DFT results

With PET-OMat-S (machine-learned potential), we obtain for RuCuAl4 [P4/nmm] (+2% equibiaxial strain in (001), other strain components zero) (remark: without LO-TO splitting) a top zone-centre optical mode of 296 cm-1.
Calculations on InGaAl2N4 [P-42m] (at 5 GPa) with GLLB-SC yield a theoretical E_g^dir of 3.313 eV.
Calculations on Mg2AsBr [R3m] with DFT (LDA) yield a B_0 of 30 GPa.
Calculations on Hf3Si3P8 [C2] with DFT (r2SCAN) yield a volume per atom of 20.0 Å³/atom.